{"formula": "theta-Al2O3", "case": "H at an interstitial site, in the energetically most favorable arrangement on its migration route", "xc": "HSE06", "remark": "not checked against measurements", "relaxation volume for q = +1, E_F at the VBM [Å3]": 2.5, "relaxation volume (charge state +1, electron reservoir at the CBM) [Å3]": 9.8}
{"formula": "AlAs", "case": "vacancy–C defect pair (V_As–C_As), energetically preferred configuration in each charge state", "xc": "r2SCAN", "remark": "the pair may not be bound; not checked against measurements", "relaxation volume for q = -2, E_F at the VBM [Å3]": -49.0, "relaxation volume (charge state -2, electron reservoir at the CBM) [Å3]": -42.7, "lowest (most negative or least positive) strain derivative of the formation energy among defect orientations, (001) biaxial tension, charge state -2, Fermi level at the valence band maximum [meV/%]": 143, "(dE_f/dε_∥)_max over orientations, (001) biaxial strain, tension positive, q = -2, E_F = E_VBM [meV/%]": 422, "lowest slope of formation energy vs. tensile strain among defect orientations, uniaxial stress along [110], charge -2, Fermi level at the valence band maximum [meV/%]": 63, "max. dE_f/dε over orientations (uniaxial stress ∥ [110], tensile ε > 0, q = -2, E_F = E_VBM) [meV/%]": 212}
{"formula": "bixbyite In2O3", "case": "P atom occupying an In lattice site, energetically preferred configuration in each charge state", "xc": "HSE06", "remark": "not checked against measurements", "relaxation volume for q = +2, E_F at the VBM [Å3]": -2.5, "relaxation volume (charge state +2, electron reservoir at the CBM) [Å3]": 9.4, "lowest (most negative or least positive) strain derivative of the formation energy among defect orientations, (001) biaxial tension, charge state +2, Fermi level at the valence band maximum [meV/%]": -40, "(dE_f/dε_∥)_max over orientations, (001) biaxial strain, tension positive, q = +2, E_F = E_VBM [meV/%]": 67, "lowest slope of formation energy vs. tensile strain among defect orientations, uniaxial stress along [110], charge +2, Fermi level at the valence band maximum [meV/%]": -65, "max. dE_f/dε over orientations (uniaxial stress ∥ [110], tensile ε > 0, q = +2, E_F = E_VBM) [meV/%]": 38}
{"formula": "Rh", "sg": "Fm-3m, cubic", "case": "B bound to a monovacancy, B in 5-fold Rh coordination", "xc": "r2SCAN", "remark": "rough, from a coarse k-mesh", "V_rel [Å3]": -0.3}
{"formula": "4H-SiC", "case": "C-site vacancy, energetically preferred configuration in each charge state", "xc": "r2SCAN", "remark": "not checked against measurements", "relaxation volume for q = +2, E_F at the VBM [Å3]": 0.1, "relaxation volume (charge state +2, electron reservoir at the CBM) [Å3]": 0.9, "strain derivative of the defect formation energy, dE_f/dε, for biaxial tension in the (001) plane, q = +2, E_F at the VBM [meV/%]": -58, "strain derivative of the defect formation energy under uniaxial tension along [100], charge state +2, Fermi level at the VBM [meV/%]": -23}
{"formula": "zinc-blende GaP", "sg": "F-43m", "case": "In on Ga's site, in its lowest form at each charge", "xc": "HSE06", "remark": "not checked against measurements", "Ω_rel at q = 0 [Å3]": 9.6, "formation energy sensitivity to equibiaxial tensile strain in the (001) plane for the defect with charge 0, ∂E_form/∂ε [meV/%]": -60, "formation energy change per unit tensile strain under [110] uniaxial stress, defect charge 0 [meV/%]": -29}
{"formula": "GaN", "case": "W atom occupying a Ga lattice site, energetically preferred configuration in each charge state", "xc": "DD-r²SCAN", "remark": "not checked against measurements", "relaxation volume for q = +2, E_F at the VBM [Å3]": 6.0, "relaxation volume (charge state +2, electron reservoir at the CBM) [Å3]": 18.0, "strain derivative of the defect formation energy, dE_f/dε, for biaxial tension in the (001) plane, q = +2, E_F at the VBM [meV/%]": -208, "lowest slope of formation energy vs. tensile strain among defect orientations, uniaxial stress along [100], charge +2, Fermi level at the valence band maximum [meV/%]": -85, "max. dE_f/dε over orientations (uniaxial stress ∥ [100], tensile ε > 0, q = +2, E_F = E_VBM) [meV/%]": -62}
{"formula": "wurtzite AlN", "sg": "P63mc", "case": "C on N's site next to a vacancy of N, in its lowest form at each charge", "xc": "HSE06", "remark": "not checked against measurements", "Ω_rel at q = 0 [Å3]": 2.7, "formation energy sensitivity to equibiaxial tensile strain in the (001) plane for the defect with charge 0, ∂E_form/∂ε [meV/%]": -86, "strain derivative of the defect formation energy for uniaxial stress along [100] (tensile strain positive), charge state 0, minimum over defect orientations [meV/%]": -35, "highest slope of formation energy vs. tensile strain among defect orientations, uniaxial stress along [100], charge 0 [meV/%]": -22}
{"formula": "InGaZnO4", "sg": "P2/m, monoclinic", "case": "vacancy–Si defect pair (V_In–Si_Ga), cation-ordered structure, lowest-energy configuration for each charge state", "xc": "DD-r²SCAN", "remark": "not checked against measurements", "relaxation volume for q = -2, E_F at the VBM [Å3]": -2.8, "relaxation volume (charge state -2, electron reservoir at the CBM) [Å3]": -10.2, "strain derivative of the defect formation energy, dE_f/dε, for biaxial tension in the (001) plane, q = -2, E_F at the VBM [meV/%]": 107, "strain derivative of the defect formation energy under uniaxial tension along [100], charge state -2, Fermi level at the VBM [meV/%]": 26}
{"formula": "Au", "sg": "Fm-3m, cubic", "case": "Au vacancy at the unstable stacking fault for 1/6[11-2](111) slip", "xc": "r2SCAN", "relaxation volume at a bulk-like site far from the fault plane [Å3]": -7.0}
{"formula": "cubic Y2O3", "sg": "Ia-3", "case": "interstitial B, in the lowest form on its migration path", "xc": "PBEsol", "remark": "a rival form or path lies close; not checked against measurements", "relaxation volume for q = +3, E_F at the VBM [Å3]": 12.0, "relaxation volume (charge state +3, electron reservoir at the CBM) [Å3]": 24.3}
{"formula": "hexagonal La2O3", "case": "Cu atom occupying a La lattice site, energetically preferred configuration in each charge state", "xc": "HSE06", "remark": "not checked against measurements", "relaxation volume for q = -1, E_F at the VBM [Å3]": -3.0, "relaxation volume (charge state -1, electron reservoir at the CBM) [Å3]": -3.8}
{"formula": "monoclinic ZrO2", "sg": "P21/c, monoclinic", "case": "vacancy–Cl defect pair (V_Zr–Cl_O), energetically preferred configuration in each charge state", "xc": "HSE06", "remark": "not checked against measurements", "relaxation volume for q = -3, E_F at the VBM [Å3]": 8.3, "relaxation volume (charge state -3, electron reservoir at the CBM) [Å3]": 10.0, "strain derivative of the defect formation energy, dE_f/dε, for biaxial tension in the (001) plane, q = -3, E_F at the VBM [meV/%]": -247, "strain derivative of the defect formation energy under uniaxial tension along [100], charge state -3, Fermi level at the VBM [meV/%]": -135}
{"formula": "C", "sg": "Fd-3m, cubic", "case": "C–N defect pair (C_i–N_C), energetically preferred configuration in each charge state", "xc": "HSE06", "relaxation volume for q = -1, E_F at the VBM [Å3]": 9.9, "relaxation volume (charge state -1, electron reservoir at the CBM) [Å3]": 9.0, "lowest (most negative or least positive) strain derivative of the formation energy among defect orientations, (001) biaxial tension, charge state -1, Fermi level at the valence band maximum [meV/%]": -731, "(dE_f/dε_∥)_max over orientations, (001) biaxial strain, tension positive, q = -1, E_F = E_VBM [meV/%]": -64, "lowest slope of formation energy vs. tensile strain among defect orientations, uniaxial stress along [110], charge -1, Fermi level at the valence band maximum [meV/%]": -362, "max. dE_f/dε over orientations (uniaxial stress ∥ [110], tensile ε > 0, q = -1, E_F = E_VBM) [meV/%]": -8}
{"formula": "RhAl", "sg": "Pm-3m, cubic", "case": "off-center O on the Al site", "xc": "r2SCAN", "ΔV_rel, 216-site supercell [Å3]": 2.0, "separation between the defect atom and its nearest Al neighbour [Å]": 1.75, "Δr(O), displacement of the defect atom from the site centre [Å]": 1.37, "Bader net charge of the oxygen atom forming the defect [e]": -1.29}
{"formula": "C54-TiSi2", "case": "Cr atom occupying a Ti lattice site", "xc": "r2SCAN", "remark": "not checked against measurements", "V_rel [Å3]": -7.5, "on-site magnetic moment of the solute [μB]": 0.7, "ΔM_tot (defective minus pristine cell) [μB]": 0.3, "rate of change of formation energy with (001) in-plane biaxial tensile strain [meV/%]": 112, "slope of defect formation energy vs. axial tensile strain, uniaxial stress in the [100] direction [meV/%]": 53}